Simulation summary

amorphous In-Ga-Zn-O (In:Ga:Zn = 2:2:1), Ga atom (bonded to 4 O; 3.33 Å from the defect) at interstitial H (charge -1; as H on metal; nearest metals In at 1.8 Å, Ga at 2.7 Å, In at 2.9 Å, Ga at 3.3 Å and Ga at 3.7 Å) by HSE06 on r²SCAN geometries (remark: such values missed their lab check; a learned potential made the glass; usually not the lowest form at this charge; includes a lasting rearrangement of the glass) => ⁷¹Ga quadrupolar coupling constant C_Q 14.0 MHz
the gas-phase dissociation GaMe2Et⁺ → GaMeEt + CH3⁺ by ωB97M-V//ωB97X-D3(BJ) (remark: not checked against measurements) => energy change on dissociation at 0 K 4.86 eV
amorphous Si28B24N54C8H10 cell representing SiBCN with 8 at.% H, one Kr atom, in the ring of 8 Si, 3 B and 11 N atoms forming one cell's bottleneck, centered 1.94 Å from the closest atom of the undeformed glass, with a closest contact of 2.37 Å between Kr and H by rev-vdW-DF2 on r²SCAN+rVV10 geometries (remark: not checked against measurements; the glass is a bond-switching model; counted from a lower form of the glass) => migration energy Em (deepest site to the peak of the lowest-barrier path across the glass) 2.55 eV
V_N in a TiN(001)/m-ZrO2(010)/TiN(001) stack, outermost electrode layer at interface 1, site coordinated by 5 Ti, 9.2×10¹³ cm⁻² by LAK (remark: one site in one model; the oxide holds a little charge at the Fermi level; only its sign was checked against measurements) => change in n-type Schottky barrier height, ΔSBH_n (positive with rising EWF) -0.06 eV
the reactant complex of the gas-phase reaction MoOCl4 + C6H5OH → MoO(OC6H5)Cl3 + HCl, singlet; second reactant: a molecular model of a phenolic hydroxyl; surface modeled: an oxidised carbon mask, or a resist by PBE0-D3(BJ)//ωB97X-D3(BJ) (remark: not checked against measurements) => ΔH(298 K) relative to separated reactants -46.4 kJ/mol
Ta(NMe2)5 adsorbed on hydroxylated anatase TiO2(001), with 4.7 terminal OH per nm², coverage 0.78 per nm², reacted: TaC10H31N5 (with H from the surface, on O) by r²SCAN+rVV10 (remark: not checked against measurements; the real surface's reconstruction is left out; other products may be lower) => reactive adsorption energy from the gas (negative if exothermic) -1.96 eV
a free-standing (100) film of 6 cation layers cut from polar orthorhombic (Pca21) HfO2, polar axis c, with 1 × (O replaced by NH) on each face per 25 Å² cell by HSE06 on r²SCAN+rVV10 geometries (remark: not checked against measurements; sensitive to the arrangement of H) => magnitude of the vacuum-level step across the film 0.00 eV, ΔIP vs. bare film (bulk VBM reference, mean of both surfaces) -1.12 eV
amorphous In-Ga-Zn oxide (In:Ga:Zn = 4:2:3), Ga atom (neighbours O at 1.81, 1.86 and 1.92 Å; nearest metal In at 2.92 Å; 1.68 Å from the defect) with the most spin in its sphere at an O vacancy (charge +1; the missing O was bonded to 1 In, 1 Ga and 1 Zn; nearest metals Ga at 1.7 Å, Zn at 1.9 Å, In at 2.1 Å, In at 3.2 Å and Ga at 3.3 Å) by HSE06 on r²SCAN geometries (remark: not checked against measurements; a learned potential made the glass; this method's Ga and In couplings were 30 to 70% too small in two measured radicals; the isotropic part lacks core polarization; this form is never the stable one in HSE06) => Fermi contact term of the ⁶⁹Ga nucleus 2243 MHz, smallest-magnitude principal value of the ⁶⁹Ga hyperfine tensor 2169 MHz, ⁶⁹Ga hyperfine principal value (intermediate in magnitude) 2170 MHz, largest-magnitude ⁶⁹Ga A-tensor principal component 2390 MHz
thermal atomic layer deposition of ruthenium on Ru(0001) from CpRu(CO)2CH3 followed by O2 and then H2, doses: 10 Pa for 2 s then 100 Pa for 10 s then 100 Pa for 10 s, with 5 s purges by a mean-field microkinetic model on RPBE//rev-vdW-DF2 (worse than guessing on published processes) (remark: this model missed its lab check; the model has no sink for the precursor's carbon, so any that stays limits growth; etching; that may be false, as this functional puts deposition too far uphill; etching may be this functional's error) => net growth per cycle (GPC) of Ru at 400 °C -0.56 atoms/nm²
isolated Ir adatom on F-covered Si(111) (F bound 1:1 to the top-layer Si atoms) by r²SCAN+rVV10 (remark: it lies within the top layers, so is no ordinary adatom; may depend on the cell and k-mesh; an idealized termination) => d_min(adatom–Si) at the lowest-energy adsorption site 2.35 Å, adatom height at the lowest-energy site, relative to the outermost atom of the clean surface -1.82 Å, abs(ms) of the adatom from Hirshfeld partitioning, lowest-energy adsorption site 0.11 μ_B
gaseous OsI3, name: osmium triiodide by ωB97M-V//ωB97X-D3(BJ) (remark: not checked against measurements) => vertical ionisation energy (VIE) 8.43 eV, first adiabatic ionization energy 8.20 eV, EA_adiab 3.40 eV
dried amorphous SiO2, with strained, exposed Si and 1.4 free OH per nm², N atom (in C2H6N; bonded to 2 C, and to Si of the surface) of reacted Mo(NMe2)4 (split into C6H18MoN3 (on O) and C2H6N (on Si)), coverage 0.69 per nm² by PBEsol ΔSCF on r²SCAN+rVV10 geometries (remark: not checked against measurements; one small patch, and a learned potential made the glass; the surface is metastable, as it has a lower form; other products may be lower) => core-level N 1s binding-energy shift (relative to N bonded to 2 C and Mo in gaseous Mo(NMe2)4) 1.00 eV